PBEsol predicts that CuAuZnGeS$_{4}$ (I$\bar{4}$) has a bulk modulus of 82 GPa.

PBEsol predicts that LaIrH6 (R-3m) (+2.4% biaxial strain in the (11-20) plane, other dimensions held) has a strain energy E$_{s}$ of 5.461 meV/atom and an average in-plane normal stress (+ tensile, − compressive) of 3.855 GPa.